Computed values

According to ωB97X-D3(BJ), the gas-phase ligand exchange NbH3Cp2 + AlCl3 → NbH2Cp2Cl + AlHCl2 has a Nb-H distance (reacting bond in the first reactant) of 1.74 Å, a Nb-H Mayer bond order (reacting bond in the first reactant) of 0.85, a Hirshfeld charge on the Nb in the first reactant of 0.41 e, a Al-Cl distance (reacting bond in the second reactant) of 2.07 Å, a Al-Cl Mayer bond order (reacting bond in the second reactant) of 1.27 and a Hirshfeld charge on the Al in the second reactant of 0.54 e.

According to ωB97X-D3(BJ), the gas-phase ligand exchange Nb((CH3)3CN)(N(CH3)2)3 + Si2H6 → NbH((CH3)3CN)(N(CH3)2)2 + CH3N(CH3)SiH2SiH3 has a Nb-H distance (new bond in the first product) of 1.81 Å, a Nb-H Mayer bond order (new bond in the first product) of 0.94, a Hirshfeld charge on the Nb in the first product of 0.69 e, a Si-N distance (new bond in the second product) of 1.72 Å, a Si-N Mayer bond order (new bond in the second product) of 1.12 and a Hirshfeld charge on the Si at the reaction site in the second product of 0.26 e.